[DFT (r2SCAN)] zinc-blende SiGe in F-43m, interstitial Mg, an ordered alloy, in the lowest form on its migration path (remark: not checked against measurements): defect relaxation volume in charge state +2 at EF = E_VBM = 16.7 Å^3, relaxation volume (charge state +2, electron reservoir at the CBM) = 11.1 Å^3
[r2SCAN+rVV10] CH₃-terminated amorphous SiO₂ (4.1 Si-CH₃ nm⁻²), N atom (bonded to 3 C; one of 2 alike) of intact adsorbed 1,3-dimethylimidazol-2-ylidene, θ = 0.69 nm⁻² (remark: one small patch, and a learned potential made the glass): shortest N–C bond length = 1.36 Å, max. N-C bond distance = 1.46 Å, z coordinate relative to the highest non-hydrogen atom of the slab without adsorbate = -1.1 Å
[RPBE ΔSCF on r2SCAN+rVV10 geometries] pristine RuAl(110), Cl atom (in Cl4Ta; bonded to Ta, and to Ru of the surface) of reacted TaCl5 (split into Cl4Ta (on Al and Ru) and Cl (on Al and Ru)), θ = 1.00 nm⁻² (remark: not checked against measurements; other products may be lower): core-level shift (CLS) of Cl 2p3/2, after addition of the surface's pre-adsorption work function, with respect to the mean over the distinct Cl atoms bound to Ta in the free TaCl₅ molecule = -2.42 eV
[DFT (r2SCAN)] a-InGaZnO₄ obtained at a quenching rate of 270 K ps⁻¹, In atom (neighbours O at 2.16, 2.23, 2.25, 2.32 and 2.34 Å; nearest metal Ga at 2.97 Å; 2.08 Å from the defect) with the most spin in its sphere at an O vacancy (charge +1; the missing O was bonded to 3 In and 1 Ga; nearest metals In at 2.1 Å, In at 2.3 Å, Ga at 2.7 Å, In at 2.8 Å and In at 3.6 Å) (remark: a learned potential made the glass; it may ionize in a larger cell; this form is never the stable one in HSE06): integrated s spin density within the atom's PAW sphere = 0.164 electrons, p-orbital spin population in the atom's PAW sphere = 0.074 electrons, local d spin magnetization in the PAW sphere = 0.000 electrons
[PBE0-D3(BJ)/SMD//B3LYP-D4 with no outer waters] ligand exchange [Sn(H₂O)₅]²⁺ + SO₄²⁻ ⇄ [Sn(SO₄)(H₂O)₃]⁰ + 2 H₂O in aqueous medium, ligand, in any protonation state: sulfate (remark: the same calculation in ωB97M-V/SMD missed its lab check; the method's mean absolute error on like measurements is 8.8 log units): log₁₀ K_bind (25 °C) = 15.6
[PBE0-D3(BJ)] gas-phase reaction MoO2F2 → MoO2F + F: Mo-F bond length to the leaving ligand in the reactant = 1.838 Å, sum of Wiberg-Mayer bond orders to the leaving ligand = 0.71, inverse compliance constant of the breaking bond = 467 N/m, net Bader charge on the leaving group in the reactant = -0.62 e, electronic dissociation energy with fragments kept at their geometries in the reactant = 559 kJ/mol
[r2SCAN+rVV10] lone ruthenium adatom on a pseudomorphic Ta monolayer film on W(110) (remark: not checked against measurements; the added element's arrangement is assumed): lowest hopping diffusion barrier = 0.722 eV
[r2SCAN+rVV10] SrTiO₃ perovskite with 2 H_i and 1 V_Sr per 8 f.u., lowest-energy configuration found, zero stress, space group Pm (remark: not checked against measurements): average bond length at the Sr sites = 2.701 Å, shortest Sr bond length = 2.540 Å, Sr effective coordination number = 10.7, largest strontium shift from the ideal position = 0.21 Å, average bond length at the Ti sites = 1.939 Å, shortest Ti bond length = 1.843 Å